DFT results

Task: estimate the HSE06+D3(BJ)//r2SCAN+rVV10 result for a 6-atom Ni cluster on α-cristobalite SiO2(101) with 4.9 single silanols per nm² (lowest form found, unreacted with the surface) (remark: the same calculation in r2SCAN+rVV10 missed its lab check; may include a change of the surface itself; rests on an intact structure that is metastable against reacting with the surface).
Answer: binding energy per atom against isolated adatoms (positive if bound) 1.38 eV, binding energy per atom against free atoms (positive if bound) 2.03 eV and energy to split into adsorbed clusters of 4 and 2 atoms 2.06 eV

Q: What does r2SCAN+rVV10 give for Pt_6 cluster on TiN(111) with O at 100% of the next-layer N sites (lowest form found, unreacted with the surface) (remark: this method missed its lab check; a larger cell may hold a lower, longer shape; rests on an intact structure that is metastable against reacting with the surface; an idealized termination)?
A: The binding energy per atom against isolated adatoms (positive if bound) is 2.12 eV, the energy to detach one atom as an isolated adatom is 3.05 eV, the energy per atom relative to the bulk metal is 2.19 eV, the binding energy per atom against free atoms (positive if bound) is 3.92 eV, the energy to split into adsorbed clusters of 4 and 2 atoms is 3.57 eV and the energy to split into adsorbed clusters of 3 and 3 atoms is 3.21 eV.

Q: What does PBEsol give for a 5-atom Rh cluster on fluorinated α-Al2O3(0001), with 15.3 bridging F per nm² (lowest form found, unreacted with the surface) (remark: the same calculation in r2SCAN+rVV10 missed its lab check)?
A: The binding energy per atom against isolated adatoms (positive if bound) is 3.45 eV, the energy to detach one atom as an isolated adatom is 4.89 eV, the energy per atom relative to the bulk metal is 3.21 eV, the binding energy per atom against free atoms (positive if bound) is 3.47 eV and the energy to split into adsorbed clusters of 3 and 2 atoms is 5.38 eV.

Q: What does r2SCAN+rVV10 give for Mo_4 adsorbed on pristine β-Mo<sub>2</sub>N(001) (lowest form found, unreacted with the surface) (remark: this method missed its lab check; the slab's magnetism may be an artefact)?
A: The binding energy per atom against isolated adatoms (positive if bound) is 0.91 eV, the energy per atom relative to the bulk metal is 1.47 eV and the binding energy per atom against free atoms (positive if bound) is 4.52 eV.

Task: estimate the r2SCAN+rVV10 result for adsorbed Al cluster of size n = 6 on Ti(0001) (lowest form found, unreacted with the surface) (remark: this method missed its lab check; a larger cell may hold a lower, longer shape; rests on an intact structure that is metastable against reacting with the surface; the slab's magnetism may be an artefact).
Answer: binding energy per atom against isolated adatoms (positive if bound) 0.42 eV, energy to detach one atom as an isolated adatom 0.58 eV, energy per atom relative to the bulk metal -0.34 eV, binding energy per atom against free atoms (positive if bound) 4.08 eV, energy to split into adsorbed clusters of 4 and 2 atoms 0.84 eV and energy to split into adsorbed clusters of 3 and 3 atoms 0.93 eV

Q: What does HSE06+D3(BJ)//r2SCAN+rVV10 give for an adsorbed palladium cluster of 2 atoms on single-layer MoS<sub>2</sub> (lowest form found, unreacted with the surface) (remark: the same calculation in r2SCAN+rVV10 missed its lab check)?
A: The binding energy per atom against isolated adatoms (positive if bound) is 0.05 eV, the energy to detach one atom as an isolated adatom is 0.10 eV and the binding energy per atom against free atoms (positive if bound) is 2.33 eV.

Task: estimate the RPBE result for a 6-atom In cluster on the bare (001) surface of tetragonal, β-Mo<sub>2</sub>N-type W<sub>2</sub>N (lowest form found, unreacted with the surface) (remark: the same calculation in r2SCAN+rVV10 missed its lab check; a larger cell may hold a lower, longer shape; the surface is metastable, as it has a lower form).
Answer: binding energy per atom against isolated adatoms (positive if bound) -0.04 eV, energy to detach one atom as an isolated adatom -0.26 eV, binding energy per atom against free atoms (positive if bound) 2.47 eV, energy to split into adsorbed clusters of 4 and 2 atoms -0.01 eV and energy to split into adsorbed clusters of 3 and 3 atoms -0.17 eV

Q: What does rev-vdW-DF2 give for a 2-atom W cluster on β-Si3N4(0001) with 6.0 Si-H and 6.0 NH per nm² (lowest form found, including any reaction with the surface) (remark: the same calculation in r2SCAN+rVV10 missed its lab check; it reacts with the surface, and a lower structure may well be missing)?
A: The binding energy per atom against isolated adatoms (positive if bound) is 1.48 eV, the energy per atom relative to the bulk metal is 3.99 eV and the binding energy per atom against free atoms (positive if bound) is 4.74 eV.

Q: What does r2SCAN+rVV10 give for adsorbed Rh cluster of size n = 4 on Ta(110) (lowest form found, unreacted with the surface) (remark: this method missed its lab check)?
A: The binding energy per atom against isolated adatoms (positive if bound) is -0.05 eV, the energy to detach one atom as an isolated adatom is -0.03 eV, the energy per atom relative to the bulk metal is -0.92 eV, the binding energy per atom against free atoms (positive if bound) is 6.70 eV and the energy to split into adsorbed clusters of 2 and 2 atoms is 0.13 eV.

Q: What does RPBE give for a 3-atom Ir cluster on Ru(0001), with a full layer of H in fcc hollows (lowest form found, including any reaction with the surface) (remark: the same calculation in r2SCAN+rVV10 missed its lab check; it reacts with the surface, and a lower structure may well be missing)?
A: The binding energy per atom against isolated adatoms (positive if bound) is 0.60 eV, the energy per atom relative to the bulk metal is 0.93 eV and the binding energy per atom against free atoms (positive if bound) is 5.59 eV.

Q: What does HSE06+D3(BJ)//r2SCAN+rVV10 give for Ni_6/AlN(10-10) (clean surface) (lowest form found, unreacted with the surface) (remark: the same calculation in r2SCAN+rVV10 missed its lab check; the program warned about an electronic state)?
A: The binding energy per atom against isolated adatoms (positive if bound) is 0.67 eV, the binding energy per atom against free atoms (positive if bound) is 3.15 eV and the energy to split into adsorbed clusters of 4 and 2 atoms is 0.79 eV.

Q: What does HSE06+D3(BJ)//r2SCAN+rVV10 give for a 4-atom Cu cluster on bare Ge(100), with buckled dimers (p(2×2)) (lowest form found, unreacted with the surface) (remark: the same calculation in r2SCAN+rVV10 missed its lab check; an atom lies within the surface; includes the cost of raising sunken adatoms to the surface)?
A: The binding energy per atom against isolated adatoms (positive if bound) is 0.36 eV.

Q: What does r2SCAN+rVV10 give for a 3-atom Pt cluster on bare NiSi(010), in the setting Pnma, whose b is the shortest axis (lowest form found, including any reaction with the surface) (remark: this method missed its lab check; may include a change of the surface itself; it reacts with the surface, and a lower structure may well be missing; the thin slab distorts; the surface is metastable, as it has a lower form)?
A: The binding energy per atom against isolated adatoms (positive if bound) is 0.17 eV, the energy per atom relative to the bulk metal is -1.17 eV and the binding energy per atom against free atoms (positive if bound) is 7.28 eV.

Task: estimate the rev-vdW-DF2 result for Ti_6/GaN(10-10) (clean surface) (lowest form found, unreacted with the surface) (remark: the same calculation in r2SCAN+rVV10 missed its lab check; a larger cell may hold a lower, longer shape; rests on an intact structure that is metastable against reacting with the surface).
Answer: binding energy per atom against isolated adatoms (positive if bound) -0.05 eV, energy to detach one atom as an isolated adatom 0.08 eV, energy per atom relative to the bulk metal 0.58 eV, binding energy per atom against free atoms (positive if bound) 4.80 eV and energy to split into adsorbed clusters of 3 and 3 atoms -0.69 eV

Q: What does r2SCAN+rVV10 give for Bi_6 on Si(100)-(2×1) fully terminated by H at one H per dimer atom (lowest form found, unreacted with the surface) (remark: this method missed its lab check; rests on an intact structure that is metastable against reacting with the surface)?
A: The binding energy per atom against isolated adatoms (positive if bound) is 1.82 eV, the energy to detach one atom as an isolated adatom is 2.36 eV and the energy to split into adsorbed clusters of 3 and 3 atoms is 2.71 eV.

Q: What does r2SCAN+rVV10 give for adsorbed Ni cluster of size n = 4 on Al(111) (lowest form found, unreacted with the surface) (remark: this method missed its lab check; a larger cell may hold a lower, longer shape; rests on an intact structure that is metastable against reacting with the surface)?
A: The binding energy per atom against isolated adatoms (positive if bound) is 0.42 eV, the energy to detach one atom as an isolated adatom is 0.45 eV, the energy per atom relative to the bulk metal is 0.57 eV, the binding energy per atom against free atoms (positive if bound) is 4.28 eV and the energy to split into adsorbed clusters of 2 and 2 atoms is 0.75 eV.

Task: estimate the r2SCAN+rVV10 result for a 4-atom Ta cluster on Ir(111) (lowest form found, unreacted with the surface) (remark: this method missed its lab check; rests on an intact structure that is metastable against reacting with the surface).
Answer: binding energy per atom against isolated adatoms (positive if bound) -0.35 eV, energy to detach one atom as an isolated adatom -0.36 eV, energy per atom relative to the bulk metal 0.32 eV, binding energy per atom against free atoms (positive if bound) 7.99 eV and energy to split into adsorbed clusters of 2 and 2 atoms -0.29 eV

Q: What does RPBE give for homoepitaxial Rh cluster of 4 atoms on Rh(111) (lowest form found, unreacted with the surface) (remark: the same calculation in r2SCAN+rVV10 missed its lab check; its magnetic state differs between methods)?
A: The binding energy per atom against isolated adatoms (positive if bound) is 0.53 eV, the energy to detach one atom as an isolated adatom is 0.75 eV, the energy per atom relative to the bulk metal is 0.81 eV, the binding energy per atom against free atoms (positive if bound) is 4.18 eV and the energy to split into adsorbed clusters of 2 and 2 atoms is 1.03 eV.

Q: What does rev-vdW-DF2 give for a 3-atom Sn cluster on monolayer WSe2 (lowest form found, unreacted with the surface) (remark: the same calculation in r2SCAN+rVV10 missed its lab check)?
A: The binding energy per atom against isolated adatoms (positive if bound) is 1.21 eV and the energy to detach one atom as an isolated adatom is 1.84 eV.

Q: What does HSE06+D3(BJ)//r2SCAN+rVV10 give for an adsorbed iridium cluster of 4 atoms on single-layer WS<sub>2</sub> (lowest form found, unreacted with the surface) (remark: the same calculation in r2SCAN+rVV10 missed its lab check)?
A: The binding energy per atom against isolated adatoms (positive if bound) is 1.29 eV and the binding energy per atom against free atoms (positive if bound) is 4.03 eV.

Q: What does r2SCAN+rVV10 give for adsorbed Ag cluster of size n = 3 on Cu(100) (lowest form found, unreacted with the surface) (remark: this method missed its lab check)?
A: The binding energy per atom against isolated adatoms (positive if bound) is 0.17 eV, the energy to detach one atom as an isolated adatom is 0.28 eV, the energy per atom relative to the bulk metal is 0.17 eV and the binding energy per atom against free atoms (positive if bound) is 3.00 eV.

Task: estimate the PBEsol result for Ni_5/MgO(100) (clean surface) (lowest form found, unreacted with the surface) (remark: the same calculation in r2SCAN+rVV10 missed its lab check).
Answer: binding energy per atom against isolated adatoms (positive if bound) 1.47 eV, energy to detach one atom as an isolated adatom 2.64 eV, energy per atom relative to the bulk metal 1.90 eV, binding energy per atom against free atoms (positive if bound) 3.56 eV and energy to split into adsorbed clusters of 3 and 2 atoms 2.96 eV

Task: estimate the PBEsol result for a supported Sb_3 cluster on a graphene sheet (lowest form found, unreacted with the surface) (remark: the same calculation in r2SCAN+rVV10 missed its lab check).
Answer: binding energy per atom against isolated adatoms (positive if bound) 2.04 eV, energy to detach one atom as an isolated adatom 2.62 eV and binding energy per atom against free atoms (positive if bound) 2.09 eV